First-principles data

We ran TM on Ac₂OH₄ (R3̄m) and found that its directional harmonic mean hole mass ⟨1/mh*⟩⁻¹ is 0.662 m0. We ran DFT (LDA) on C8H8OSe2 (P-1) and found that its directional harmonic mean hole mass ⟨1/mh*⟩⁻¹ is 2.287 m0. When ZnSnAsP (I2₁2₁2₁) (+1.2% uniaxial strain parallel to [100]) is calculated with DFT (PBEsol) (remark: doubtful: the gap is so narrow that the bands may be inverted), the directional harmonic mean hole mass ⟨1/mh*⟩⁻¹ is 0.064 m0. When 1T-HfS₂ (P3̄m1) (-2% uniaxial strain parallel to [0001]) is calculated with TASK, the directional harmonic mean hole mass ⟨1/mh*⟩⁻¹ is 0.892 m0. When the potassium thallium oxide KTlO (C2/m) (+1.6% uniaxial strain parallel to [100]) is calculated with DFT (r2SCAN), the directional harmonic mean hole mass ⟨1/mh*⟩⁻¹ is 1.539 m0, the strain energy is 0.384 meV per atom and the applied uniaxial stress (σ > 0 for tension) is 0.455 GPa. When the calcium silver sulfide CaAg₂S₂ (P3̄m1) (10 GPa) is calculated with DFT (LDA), the directional harmonic mean hole mass ⟨1/mh*⟩⁻¹ is 0.362 m0 and the median photon energy of the optical transitions is 4.884 eV. We ran DFT (r2SCAN) on chalcostibite CuSbS2 (Pnma) (at 3 GPa) and found that its directional harmonic mean hole mass ⟨1/mh*⟩⁻¹ is 3.240 m0. We ran r2SCAN+D3(BJ) on ZrTi4O10 (P-3m1) and found that its directional harmonic mean hole mass ⟨1/mh*⟩⁻¹ is 2.809 m0. When high-temperature La₂WO₆ ((001) plane strained biaxially by -1.5%) is calculated with DFT (PBEsol) (remark: doubtful), the directional harmonic mean hole mass ⟨1/mh*⟩⁻¹ is 2.233 m0. We ran DFT (PBEsol) on YLuAl2O6 (P-3m1) (+1% uniaxial strain along [1-100]) and found that its directional harmonic mean hole mass ⟨1/mh*⟩⁻¹ is 1.211 m0, its strain energy is 0.589 meV per atom and its applied uniaxial stress (σ > 0 for tension) is 1.794 GPa. We ran DFT (r2SCAN) on AsF3 (P63/mmc) and found that its directional harmonic mean hole mass ⟨1/mh*⟩⁻¹ is 1.377 m0 and its median photon energy of the optical transitions is 6.909 eV. When C4Br4S3 (P-1) (+0.75% biaxial strain in the (010) plane) is calculated with r2SCAN+D3(BJ)-ATM (remark: doubtful), the directional harmonic mean hole mass ⟨1/mh*⟩⁻¹ is 2.852 m0. When the scandium tantalum oxide ScTaO₄ (P2₁) is calculated with DFT (PBEsol) (remark: doubtful), the directional harmonic mean hole mass ⟨1/mh*⟩⁻¹ is 3.387 m0. When LaMnSbO₆ (P312) (3 GPa) is calculated with PBEsol+U (remark: doubtful), the directional harmonic mean hole mass ⟨1/mh*⟩⁻¹ is 3.439 m0. When C₄H₈N₂O₂Se (P1̄) ((010) plane strained biaxially by -0.5%) is calculated with rVV10 (remark: doubtful), the directional harmonic mean hole mass ⟨1/mh*⟩⁻¹ is 3.202 m0. When the lead hafnium oxide PbHfO₃ (P4mm) is calculated with DFT (r2SCAN) (remark: doubtful), the directional harmonic mean hole mass ⟨1/mh*⟩⁻¹ is 0.589 m0. We ran DFT (r2SCAN) on the titanium platinum nickel silicide Ti₃Pt₂NiSi₃ (Cm) (remark: doubtful) and found that its directional harmonic mean hole mass ⟨1/mh*⟩⁻¹ is 0.914 m0. We ran rVV10 on C₄H₁₀F₄GeS₂ (P2₁/c) (3 GPa) (remark: doubtful) and found that its directional harmonic mean hole mass ⟨1/mh*⟩⁻¹ is 8.787 m0. When BiNbO4 (Cmc21) (-2% uniaxial strain along [100]) is calculated with DFT (r2SCAN), the directional harmonic mean hole mass ⟨1/mh*⟩⁻¹ is 1.616 m0, the strain energy is 4.981 meV per atom and the applied uniaxial stress (σ > 0 for tension) is -5.553 GPa. When K2NiF4-type Ca2GeO4 (I4/mmm) (+0.75% biaxial strain in the (001) plane) is calculated with DFT (PBEsol), the directional harmonic mean hole mass ⟨1/mh*⟩⁻¹ is 1.227 m0, the strain energy is 0.963 meV per atom and the mean biaxial stress (tension positive) is 1.826 GPa. When unstrained Ga2Te3 (α, cubic, F-43m) is measured, the hole mass is 0.23 m_e. When the gallium telluride Ga₂Te₃ (I4₁md) (using the Al₂Te₃ cell parameters) is calculated with DFT (PBEsol), the directional harmonic mean hole mass ⟨1/mh*⟩⁻¹ is 0.288 m0. When C₃H₁₂InN (R3m) (3 GPa) is calculated with SCAN+rVV10 (remark: doubtful), the directional harmonic mean hole mass ⟨1/mh*⟩⁻¹ is 1.202 m0. We ran HISS on C₈H₈N₂O₂ (C2/c) (remark: doubtful) and found that its directional harmonic mean hole mass ⟨1/mh*⟩⁻¹ is 4.904 m0. We ran DFT (r2SCAN) on Ag₂MgGeSe₃Te (Cm) and found that its directional harmonic mean hole mass ⟨1/mh*⟩⁻¹ is 0.232 m0.